clinopyroxene magnesium metagermanate [C2/c, No. 15] by Boltzmann equation in r2SCAN => share of the lattice thermal conductivity that is tunnelling between modes at 300 K by the Boltzmann equation in r2SCAN 3.92 %, ratio of the best direction's lattice thermal conductivity to the worst's at 300 K by the Boltzmann equation in r2SCAN 1.83, lattice thermal conductivity in r2SCAN at 300 K in the worst direction 9.85 W/(m K), mean width of the phonons, as a share of their frequency, at 300 K by the Boltzmann equation in r2SCAN 1.12 %, mean lattice thermal conductivity at 300 K by the Boltzmann equation in r2SCAN 12.72 W/(m K)
SrZnPF [P4/nmm] by Boltzmann equation in r2SCAN => share of the lattice thermal conductivity that is tunnelling between modes at 300 K by the Boltzmann equation in r2SCAN 3.00 %, ratio of the best direction's lattice thermal conductivity to the worst's at 300 K by the Boltzmann equation in r2SCAN 1.50, lattice thermal conductivity in its worst direction at 300 K by the Boltzmann equation in r2SCAN 4.48 W/(m K), mean width of the phonons, as a share of their frequency, at 300 K by the Boltzmann equation in r2SCAN 2.10 %, mean lattice thermal conductivity at 300 K by the Boltzmann equation in r2SCAN 5.99 W/(m K)
Sr2SF2 [P-3m1, No. 164] by Boltzmann equation in r2SCAN => share of the lattice thermal conductivity that is tunnelling between modes at 300 K by the Boltzmann equation in r2SCAN 2.74 %, ratio of the lattice thermal conductivity in r2SCAN at 300 K in the best direction to that in the worst 1.13, lattice thermal conductivity in r2SCAN at 300 K in the worst direction 5.48 W/(m K), mean width of the phonons, as a share of their frequency, in r2SCAN at 300 K 2.1 %, mean lattice thermal conductivity at 300 K by the Boltzmann equation in r2SCAN 5.72 W/(m K)
K2Sn2O3 [I213] by Boltzmann equation in r2SCAN+rVV10 => share of the lattice thermal conductivity that is tunnelling between modes at 300 K by the Boltzmann equation in r2SCAN 15.11 %, ratio of the best direction's lattice thermal conductivity to the worst's at 300 K by the Boltzmann equation in r2SCAN 1.00, lattice thermal conductivity in its worst direction at 300 K by the Boltzmann equation in r2SCAN 1.51 W/(m K), mean width of the phonons, as a share of their frequency, at 300 K by the Boltzmann equation in r2SCAN 4.05 %, mean lattice thermal conductivity at 300 K by the Boltzmann equation in r2SCAN 1.51 W/(m K)
BaAs2O6 [C2/c, No. 15] by Boltzmann equation in r2SCAN => share of the lattice thermal conductivity that is tunnelling between modes at 300 K by the Boltzmann equation in r2SCAN 6.38 %, ratio of the best direction's lattice thermal conductivity to the worst's at 300 K by the Boltzmann equation in r2SCAN 2.17, lattice thermal conductivity in r2SCAN at 300 K in the worst direction 2.79 W/(m K), mean width of the phonons, as a share of their frequency, at 300 K by the Boltzmann equation in r2SCAN 1.48 %, mean lattice thermal conductivity at 300 K by the Boltzmann equation in r2SCAN 3.97 W/(m K)
Ba3In2N4 [Pnna, No. 52] by Boltzmann equation in r2SCAN => share of the lattice thermal conductivity that is tunnelling between modes at 300 K by the Boltzmann equation in r2SCAN 37.34 %, ratio of the best direction's lattice thermal conductivity to the worst's at 300 K by the Boltzmann equation in r2SCAN 1.58, lattice thermal conductivity in r2SCAN at 300 K in the worst direction 0.91 W/(m K), mean width of the phonons, as a share of their frequency, at 300 K by the Boltzmann equation in r2SCAN 4.32 %, mean lattice thermal conductivity at 300 K by the Boltzmann equation in r2SCAN 1.12 W/(m K)
ordered CuIn0.5Al0.5O2 [P-3m1, No. 164] by Boltzmann equation in r2SCAN => share of the lattice thermal conductivity that is tunnelling between modes at 300 K by the Boltzmann equation in r2SCAN 1.57 %, ratio of the best direction's lattice thermal conductivity to the worst's at 300 K by the Boltzmann equation in r2SCAN 1.83, lattice thermal conductivity in its worst direction at 300 K by the Boltzmann equation in r2SCAN 12.48 W/(m K), mean width of the phonons, as a share of their frequency, at 300 K by the Boltzmann equation in r2SCAN 1.93 %, mean lattice thermal conductivity in r2SCAN at 300 K 15.9 W/(m K)
lithium antimonate [R3c, No. 161] by Boltzmann equation in r2SCAN => share of the lattice thermal conductivity that is tunnelling between modes at 300 K by the Boltzmann equation in r2SCAN 2.06 %, ratio of the best direction's lattice thermal conductivity to the worst's at 300 K by the Boltzmann equation in r2SCAN 1.43, lattice thermal conductivity in r2SCAN at 300 K in the worst direction 15.6 W/(m K), mean width of the phonons, as a share of their frequency, at 300 K by the Boltzmann equation in r2SCAN 1.16 %, mean lattice thermal conductivity at 300 K by the Boltzmann equation in r2SCAN 17.88 W/(m K)
CuZn2GaTe4 [I-42m, No. 121] by Boltzmann equation in r2SCAN => share of the lattice thermal conductivity that is tunnelling between modes at 300 K by the Boltzmann equation in r2SCAN 1.00 %, ratio of the best direction's lattice thermal conductivity to the worst's at 300 K by the Boltzmann equation in r2SCAN 1.02, lattice thermal conductivity in its worst direction at 300 K by the Boltzmann equation in r2SCAN 12.05 W/(m K), mean width of the phonons, as a share of their frequency, at 300 K by the Boltzmann equation in r2SCAN 1.00 %, mean lattice thermal conductivity in r2SCAN at 300 K 12.18 W/(m K)
Cs2HfTe3O12 [R-3m] by Boltzmann equation in r2SCAN => share of the lattice thermal conductivity that is tunnelling between modes at 300 K by the Boltzmann equation in r2SCAN 6.00 %, ratio of the best direction's lattice thermal conductivity to the worst's at 300 K by the Boltzmann equation in r2SCAN 1.04, lattice thermal conductivity in its worst direction at 300 K by the Boltzmann equation in r2SCAN 4.89 W/(m K), mean width of the phonons, as a share of their frequency, at 300 K by the Boltzmann equation in r2SCAN 1.38 %, mean lattice thermal conductivity in r2SCAN at 300 K 5.02 W/(m K)
YBi(PO4)2 [I-4m2, No. 119] by Boltzmann equation in r2SCAN => share of the lattice thermal conductivity that is tunnelling between modes at 300 K by the Boltzmann equation in r2SCAN 3.58 %, ratio of the best direction's lattice thermal conductivity to the worst's at 300 K by the Boltzmann equation in r2SCAN 1.54, lattice thermal conductivity in its worst direction at 300 K by the Boltzmann equation in r2SCAN 6.03 W/(m K), mean width of the phonons, as a share of their frequency, at 300 K by the Boltzmann equation in r2SCAN 1.35 %, mean lattice thermal conductivity at 300 K by the Boltzmann equation in r2SCAN 7.11 W/(m K), mean lattice thermal conductivity in r2SCAN at 300 K in grains of 20 nm 3.13 W/(m K)
V2SiO5 [I41/amd, No. 141] by Boltzmann equation in r2SCAN => share of the lattice thermal conductivity that is tunnelling between modes at 300 K by the Boltzmann equation in r2SCAN 9.40 %, mean width of the phonons, as a share of their frequency, at 300 K by the Boltzmann equation in r2SCAN 2.11 %
nickel stannate [R-3, No. 148] by Boltzmann equation in r2SCAN => share of the lattice thermal conductivity that is tunnelling between modes at 300 K by the Boltzmann equation in r2SCAN 1.80 %, mean width of the phonons, as a share of their frequency, at 300 K by the Boltzmann equation in r2SCAN 1.40 %
Ga2GeO5 [I41/amd] by Boltzmann equation in r2SCAN => share of the lattice thermal conductivity that is tunnelling between modes at 300 K by the Boltzmann equation in r2SCAN 16.72 %, ratio of the best direction's lattice thermal conductivity to the worst's at 300 K by the Boltzmann equation in r2SCAN 2.52, lattice thermal conductivity in its worst direction at 300 K by the Boltzmann equation in r2SCAN 2.20 W/(m K), mean width of the phonons, as a share of their frequency, at 300 K by the Boltzmann equation in r2SCAN 4.50 %, mean lattice thermal conductivity in r2SCAN at 300 K 4.42 W/(m K)
LaYO2(O2) [Cm, No. 8] by Boltzmann equation in r2SCAN => share of the lattice thermal conductivity that is tunnelling between modes at 300 K by the Boltzmann equation in r2SCAN 2.13 %, ratio of the best direction's lattice thermal conductivity to the worst's at 300 K by the Boltzmann equation in r2SCAN 1.36, lattice thermal conductivity in its worst direction at 300 K by the Boltzmann equation in r2SCAN 6.88 W/(m K), mean width of the phonons, as a share of their frequency, at 300 K by the Boltzmann equation in r2SCAN 1.91 %, mean lattice thermal conductivity in r2SCAN at 300 K 8.5 W/(m K)
MnSb2Se4 [C2/m, No. 12] by Boltzmann equation in r2SCAN+rVV10 => share of the lattice thermal conductivity that is tunnelling between modes at 300 K by the Boltzmann equation in r2SCAN 17.00 %, mean width of the phonons, as a share of their frequency, at 300 K by the Boltzmann equation in r2SCAN 3.60 %